First-principles data

crystal, symmetry, case, theory, density of states within about 0.2 eV of the Fermi energy [states/eV per atom]
Pd2Pt3, #139, "(110) slab, d_slab = 3.9 Å", r²SCAN+SOC, 1.566